Simulation summary

Within RPBE//r2SCAN+rVV10, the reaction Al(OiPr)3* → Al vacancy + Al(OiPr)3(g) at a top Al atom (originally bonded to 3 O and 3 F) on fluorinated alpha-Al2O3(0001), 15.3 F/nm² (1.37 nm² surface cell) (remark: not checked against measurements; a state may be metastable) is found to have a desorption energy of the volatile etch product of -1.11 eV. Within LAK ΔSCF on r2SCAN geometries, an O atom (neighbours Ga at 1.87 Å (which has 4 O), Zn at 1.88 Å (3 O), In at 2.07 Å (5 O); 3.83 Å from the defect) at an O vacancy (charge 0; the missing O was bonded to 2 In, 1 Ga and 1 Zn; nearest metals In at 1.8 Å, Zn at 1.9 Å, In at 2.3 Å, Zn at 3.2 Å and Ga at 3.2 Å) in amorphous multicomponent oxide with In, Ga and Zn cations in a mole ratio of 1:3:2 (remark: not checked against measurements; a learned potential made the glass; includes a lasting rearrangement of the glass) is found to have a core-electron binding energy shift ΔCEBE of O 1s from the O mean in the defect-free film of -0.36 eV.